First-principles data

| Crystal | Symmetry | Case | Theory | Result | measured |
|---|---|---|---|---|---|
| Bi2MgO | Pmna | - | DFT (r2SCAN) | atomic volume 22.2 Å³ per atom | - |
| Bi2O3 | P-421c | - | r²SCAN+rVV10 | mass per unit volume 9.25 g/cm³; energy above the lowest-energy combination of other phases 13 meV/atom; cohesive energy Ec 4.06 eV/atom | density = 9.14 g/cm³ (β, tetragonal); Bi2O3 (P21/c): cohesive energy = 1735.6 kJ/mol, or 3.5977 eV per atom (298 K, enthalpy of atomisation at 298.15 K) |
| W2ZrN4 | Pbcn | temperature: 300 | Boltzmann equation in r²SCAN | avg. lattice thermal conductivity (LTC) at 300 K with the r2SCAN meta-GGA 26.1 W/m·K; lattice thermal conductivity along the least conductive direction at 300 K (BTE, r2SCAN) 10.12 W/m·K; κL,max/κL,min at 300 K (r2SCAN, BTE) 3.66; average relative linewidth ⟨Γ/ω⟩ at 300 K from the r2SCAN phonon Boltzmann equation 0.30 %; off-diagonal share of the lattice thermal conductivity at 300 K from r2SCAN Boltzmann transport 0.77 % | - |
| CaZr2Ge2O6(BO3)2 | R-3 | - | DFT (r2SCAN) | formation enthalpy -2.83 eV/atom | - |